| formula | space group | system | theory | result |
|---|---|---|---|---|
| SiO2 | C2 | -3% uniaxial strain along [010] | BKS (force field) | strain-induced change in total energy 3.409 meV per atom; uniaxial stress σ (positive in tension) -1.975 GPa |
| 2H-silicon carbide | P6<sub>3</sub>mc | +1.5% equibiaxial strain in (0001), other strain components zero | CHGNet 0.3.0 (machine-learned potential) | strain-induced change in total energy 6.536 meV per atom; ⟨σ<sub>∥</sub>⟩ (tension positive) 6.056 GPa |
| TaNb4P5 | P-6m2 | -1% biaxial strain in the (0001) plane | PET-MAD-S 1.6 (machine-learned potential) | strain-induced change in total energy 2.741 meV per atom; ⟨σ<sub>∥</sub>⟩ (tension positive) -2.790 GPa |
| tetragonal CaO<sub>3</sub>Os | I4/mcm | +0.75% uniaxial strain parallel to [110] | PET-MAD-S 1.6 (machine-learned potential) | strain-induced change in total energy 0.381 meV per atom; uniaxial stress σ (positive in tension) 1.383 GPa |
| monoclinic O<sub>6</sub>Sr<sub>2</sub>TeZn | C2/m | biaxial ε<sub>∥</sub> = +0.75%, (001) plane | PET-MAD-S 1.6+D3(BJ) (machine-learned potential) | strain-induced change in total energy 1.145 meV per atom; ⟨σ<sub>∥</sub>⟩ (tension positive) 1.928 GPa |
| orthorhombic Ag<sub>7</sub>In<sub>5</sub> | Imm2 | +2.4% uniaxial strain parallel to [100] | PET-OMat-S (machine-learned potential) | strain-induced change in total energy 1.094 meV per atom; uniaxial stress σ (positive in tension) 0.617 GPa |
| Mo<sub>3</sub>S<sub>4</sub>Te<sub>2</sub> | - | isolated sheet, +1.6% uniaxial strain along the shortest lattice vector | MACE-MPA-0 (machine-learned potential) | strain-induced change in total energy 2.448 meV per atom; σ<sub>2D</sub> (uniaxial, tensile positive) 1.528 N/m |
| Ir2GeSi | P21 | -0.75% biaxial strain in the (001) plane | DFT (PBE) | strain-induced change in total energy 1.531 meV per atom; ⟨σ<sub>∥</sub>⟩ (tension positive) -2.180 GPa |